Calculated properties

Mg<sub>3</sub>Zn<sub>3</sub>S<sub>2</sub>Te<sub>4</sub> [P3m1, #156]; AK13; ε<sub>∞</sub> (isotropic average): 5.037; mean long-wavelength refractive index: 2.244
Ca<sub>4</sub>TeSeF<sub>4</sub> [Cmmm, #65]; r2SCAN; ε<sub>∞</sub> (isotropic average): 4.253; mean long-wavelength refractive index: 2.062
tetragonal YNbO<sub>4</sub> [I4<sub>1</sub>/a, #88]; r²SCAN+D3(BJ)-ATM; ε<sub>∞</sub> (isotropic average): 4.421; mean long-wavelength refractive index: 2.103; birefringence Δn (n<sub>e</sub> − n<sub>o</sub>): -0.065
CaCdBi<sub>2</sub>S<sub>4</sub>Br<sub>2</sub> [C2/m, #12]; r2SCAN; ε<sub>∞</sub> (isotropic average): 6.494; mean long-wavelength refractive index: 2.548
KBa2BiO5 [Immm]; r2SCAN; ε<sub>∞</sub> (isotropic average): 3.924; mean long-wavelength refractive index: 1.981
GeN [Pnnm, #58]; LDA (remark: doubtful); ε<sub>∞</sub> (isotropic average): 6.656; mean long-wavelength refractive index: 2.580
LuZnPO [R-3m, #166], uniaxial [1-100] strain of -2.4%, laterally clamped; PBEsol (remark: doubtful); ε<sub>∞</sub> (isotropic average): 8.874; mean long-wavelength refractive index: 2.979
Lu<sub>3</sub>ScS<sub>3</sub>O<sub>4</sub> [Amm2, #38]; PBEsol; ε<sub>∞</sub> (isotropic average): 7.055; mean long-wavelength refractive index: 2.656
Bi<sub>3</sub>SbO<sub>2</sub>Te<sub>4</sub> [Cm, #8]; r2SCAN (remark: doubtful); ε<sub>∞</sub> (isotropic average): 15.56; mean long-wavelength refractive index: 3.945
ordered Sr<sub>0.5</sub>Ca<sub>0.5</sub>Cl<sub>2</sub> [P4/nmm, #129], 2:2 superlattice; LDA; ε<sub>∞</sub> (isotropic average): 3.169; mean long-wavelength refractive index: 1.780; birefringence Δn (n<sub>e</sub> − n<sub>o</sub>): 0.002
ordered Mg<sub>0.75</sub>Hg<sub>0.25</sub>S<sub>0.25</sub>Se<sub>0.75</sub> [Amm2, #38]; SG4 (remark: doubtful); ε<sub>∞</sub> (isotropic average): 5.910; mean long-wavelength refractive index: 2.431
KSeAsS [Cc, #9]; PBEsol; ε<sub>∞</sub> (isotropic average): 4.932; mean long-wavelength refractive index: 2.221
Ba4SbBr5 [Immm]; PBEsol (remark: doubtful); ε<sub>∞</sub> (isotropic average): 4.440; mean long-wavelength refractive index: 2.107
Hg2 Mg1 S1 Se1 Te1 [P2_1]; r2SCAN (remark: doubtful); ε<sub>∞</sub> (isotropic average): 7.726; mean long-wavelength refractive index: 2.780
ordered Mg<sub>0.5</sub>Zn<sub>0.5</sub>S<sub>0.25</sub>Te<sub>0.75</sub> [Pmm2, #25], under uniaxial strain of +1% in the [100] direction; PBEsol (remark: doubtful); ε<sub>∞</sub> (isotropic average): 6.872; mean long-wavelength refractive index: 2.621
RbKAuAs [P2<sub>1</sub>/m, #11]; r2SCAN (remark: doubtful); ε<sub>∞</sub> (isotropic average): 6.219; mean long-wavelength refractive index: 2.494
K4OCl2 [I4/mmm]; PBEsol (remark: doubtful); ε<sub>∞</sub> (isotropic average): 2.571; mean long-wavelength refractive index: 1.603
MgBeGe2P4 [I-4], on the lattice of MgBeSn2P4; PBEsol (remark: doubtful); ε<sub>∞</sub> (isotropic average): 11.60; mean long-wavelength refractive index: 3.406
ZnSnF6 [R-3], +3% biaxial strain in the (0001) plane, other dimensions held; r²SCAN+D3(BJ); ε<sub>∞</sub> (isotropic average): 2.193; mean long-wavelength refractive index: 1.481; birefringence Δn (n<sub>e</sub> − n<sub>o</sub>): 0.010
Li<sub>2</sub>MgBr<sub>4</sub> [Cmmm, #65]; r2SCAN; ε<sub>∞</sub> (isotropic average): 3.147; mean long-wavelength refractive index: 1.774
ordered SrTe<sub>0.25</sub>S<sub>0.75</sub> [Pm-3m, #221]; PBEsol; ε<sub>∞</sub> (isotropic average): 5.252; directionally averaged lattice thermal conductivity κ<sub>L</sub> at 300 K: 4.471 W m-1 K-1; Tr(κ<sub>L</sub>)/3 at 300 K with zero isotopic mass variance: 4.512 W m-1 K-1; mean long-wavelength refractive index: 2.292; birefringence Δn (n<sub>e</sub> − n<sub>o</sub>): 0.000
K<sub>3</sub>TaSeTe<sub>3</sub> [R3m, #160]; PBEsol (remark: doubtful); ε<sub>∞</sub> (isotropic average): 5.382; mean long-wavelength refractive index: 2.320
Sc<sub>2</sub>InBN<sub>4</sub> [Pm, #6]; SOGGA (remark: doubtful); ε<sub>∞</sub> (isotropic average): 7.973; mean long-wavelength refractive index: 2.824
K<sub>3</sub>SbTe<sub>3</sub> [R3m, #160]; r2SCAN (remark: doubtful); ε<sub>∞</sub> (isotropic average): 5.046; mean long-wavelength refractive index: 2.246
Al<sub>7</sub>P<sub>4</sub>As<sub>3</sub> [R3, #146]; r2SCAN; ε<sub>∞</sub> (isotropic average): 7.711; mean long-wavelength refractive index: 2.777
BaSr2CaSeS3 [Pm]; PBEsol; ε<sub>∞</sub> (isotropic average): 5.157; mean long-wavelength refractive index: 2.271
La<sub>3</sub>Tl<sub>3</sub>Se<sub>2</sub>STe<sub>3</sub> [Cm, #8]; r2SCAN; ε<sub>∞</sub> (isotropic average): 7.496; mean long-wavelength refractive index: 2.738
TiGe<sub>3</sub>N<sub>4</sub>O<sub>2</sub> [P1, #1]; r²SCAN+D3(BJ); ε<sub>∞</sub> (isotropic average): 4.220; mean long-wavelength refractive index: 2.054
SrCaNCl [P6<sub>3</sub>mc, #186]; LDA; ε<sub>∞</sub> (isotropic average): 4.793; mean long-wavelength refractive index: 2.189; birefringence Δn (n<sub>e</sub> − n<sub>o</sub>): -0.108
LaPbO<sub>2</sub>Br [I4mm, #107]; SG4; ε<sub>∞</sub> (isotropic average): 4.946; mean long-wavelength refractive index: 2.224; birefringence Δn (n<sub>e</sub> − n<sub>o</sub>): -0.107
ordered Ga<sub>0.6</sub>Al<sub>0.4</sub>P<sub>0.6</sub>Sb<sub>0.4</sub> [Imm2, #44]; r²SCAN+D3(BJ) (remark: doubtful); ε<sub>∞</sub> (isotropic average): 10.32; mean long-wavelength refractive index: 3.212
ordered Cs<sub>0.5</sub>K<sub>0.5</sub>AsO<sub>2</sub> [C2, #5], at the lattice parameters of CsKSb<sub>2</sub>O<sub>4</sub>; r²SCAN+D3(BJ); ε<sub>∞</sub> (isotropic average): 2.962; mean long-wavelength refractive index: 1.721